crystal  space group  method  unit-cell parameter a [Å]  c-axis lattice parameter [Å]
Ta₅Mo₄Fe  P4/mmm, tetragonal  DFT (r2SCAN)  3.197  15.88